DFT results

We ran r²SCAN on the (100) tetragonal lithium titanium oxide LiTiO₂ surface (space group #141) (slab thickness = 6.1 Å) and found that its WF is 2.15 eV.
When the (100) orthorhombic SnSi₂CGe₂ surface (space group #44) (slab thickness = 7.7 Å) is calculated with PET-MAD-S 1.6 (machine-learned potential), the surface energy per unit area is 1.25 J/m^2.
We ran GGA-PBE on rhombohedral GaAlSbAs (space group #160) and found that its volume per atom is 26.8 Å³ per atom.
When an atomically thin sheet of Mo₄S₃Te₅ is calculated with GGA-PBE, the average DOS within approximately ±0.4 eV of the Fermi level is 0.342 states/eV per atom.
We ran GGA-PBEsol on the (001) rock-salt magnesium sulfide surface (space group #225) (slab thickness = 13.1 Å) and found that its electron affinity χ is 2.88 eV.
We ran GGA-PBE on a thin (0001)-oriented layer of ruthenium (Ru) (thickness of about 11 Å, with substitution of the outermost Ru by Mo) and found that its calculated band gap is 0.00 eV.
We ran r²SCAN+SOC on Sb substituting for Ge (site 2 of 3) in Si5C2Ge3 (space group Cm) (1 in 9) and found that its average DOS within approximately ±0.4 eV of the Fermi level is 0.112 states/eV per atom.
When cubic potassium sodium telluride KNaTe (space group #216) is calculated with GGA-PBE, the static dielectric constant κ is 7.7.
When the (001) surface of ramsdellite MnO2 (space group Pnma) (6.9 Å film) is calculated with PET-OMat-S (machine-learned potential) (remark: not the ground state), the surface energy per unit area is 0.66 J/m^2.
When the (100) tetragonal SnSiO₄ surface (space group #113) (slab thickness = 9.1 Å) is calculated with r²SCAN, the electron affinity χ is 4.97 eV.
We ran r²SCAN on the (001) surface of cubic iron (Fe) (space group #225) (slab thickness = 5.1 Å) (remark: doubtful: it includes the strain energy of another functional's geometry) and found that its surface energy per unit area is 3.83 J/m^2. Experiment gives Fe (bcc, Im-3m) a mean surface energy of 2.1 J/m².
When B6P5N (space group P31m) is calculated with GGA-PBE, the volume per atom is 10.7 Å³ per atom.